{"formula": "InGaZnO4", "sg": "P2/m", "case": "Hf on In's site next to interstitial O, Ga and Zn ordered in rows, charge +2, spin 1/2, on the In site with 6 O at a mean 2.19 Å, about Cs symmetry, nucleus: In with 6 O at 2.09 to 2.27 Å, 2.98 Å from the atom with the most spin, mean of 2 alike", "xc": "PBEsol on HSE06 geometries", "remark": "the isotropic part lacks core polarization", "A_iso(¹¹⁵In) [MHz]": -30.2, "¹¹⁵In dipolar hyperfine coupling T (A∥ = A_iso + 2T) [MHz]": 7.05}
{"formula": "diamond cubic Si", "sg": "Fd-3m", "case": "In on Si's site, charge 0, spin 1/2, about Cs symmetry, nucleus: In with 4 Si at 2.52 to 2.60 Å, part of the defect, 2.6 Å from the atom with the most spin", "xc": "DD-PBE0 on HSE06 geometries", "remark": "the cell is far too small for this state; the isotropic part lacks core polarization", "A_iso(¹¹⁵In) [MHz]": -62.0, "¹¹⁵In dipolar hyperfine coupling T (A∥ = A_iso + 2T) [MHz]": 38.1}
{"formula": "bixbyite In2O3", "case": "Mg–vacancy complex (Mg_In–V_O), charge +2, spin 1/2, on the In site with 6 O at a mean 2.19 Å, about C1 symmetry, nucleus: In with 6 O at 2.12 to 2.36 Å, 4.62 Å from the atom with the most spin", "xc": "DD-PBE0 on HSE06 geometries", "remark": "the isotropic part lacks core polarization", "A_iso(¹¹⁵In) [MHz]": -115, "¹¹⁵In dipolar hyperfine coupling T (A∥ = A_iso + 2T) [MHz]": 3.38}
{"formula": "zinc-blende InP", "sg": "F-43m", "case": "native P interstitial (P_i), charge +2, spin 1/2, about C3v symmetry, nucleus: In with 4 P at 2.55 to 2.57 Å, 5.76 Å from the atom with the most spin", "xc": "r²SCAN on HSE06 geometries", "remark": "this charge is never the stable one; the isotropic part lacks core polarization; in a test radical the isotropic part was over 25% off the all-electron value", "A_iso(¹¹⁵In) [MHz]": 34.8, "¹¹⁵In dipolar hyperfine coupling T (A∥ = A_iso + 2T) [MHz]": 6.36}